LAK on r2SCAN geometries predicts that a Ga atom (bonded to 4 O; 2.96 Å from the defect) at interstitial H (charge -1; as H on metal; nearest metals Zn at 1.6 Å, In at 2.1 Å, Zn at 2.1 Å, Ga at 3.0 Å and In at 3.2 Å) in low-density amorphous InGaZnO₄ (4.75 g/cm³) (remark: such values missed their lab check; a learned potential made the glass; usually not the lowest form at this charge) has a C_Q(⁷¹Ga) of -15.7 MHz.